We ran r2SCAN+rVV10 on a surface O atom (bonded to 2 La, and to W of the adsorbate; 0.2 Å above the adsorbate-free surface's top heavy atom) beside the adsorbed product of the step O-H* + WF6 → O-WF5* + HF on hydroxyl-terminated hexagonal La₂O₃(0001) with a surface OH density of 10.0 nm⁻² (surface concentration Γ = 0.83 nm⁻²) (remark: one of several forms of this termination; the surface is metastable, as it has a lower form; the product may have lower forms) and found that its shortest bond length O-La is 2.54 Å, its longest bond length O-La is 2.66 Å and its bond length O-W (to the adsorbate) is 1.80 Å.